Computed values

Formula, Space group, System, Method, Energy quantum of the softest of the three localised oxygen vibrations with the host held fixed [meV], Energy quantum of the second-highest of the three localised oxygen vibrations with the host held fixed [meV], ħω_max of the three O modes (fixed host) [meV]
V₂AlC (vanadium aluminum carbide), P6₃/mmc, "Oᵢ migration, at the highest saddle for 3D diffusion, O coordinated by 6 V, host C displaced off lattice sites", r²SCAN, 57, 59, 73
ZrSi2, Cmcm, "O trapped at a vacancy of Zr, O next to 2 Si", r²SCAN, 38, 45, 84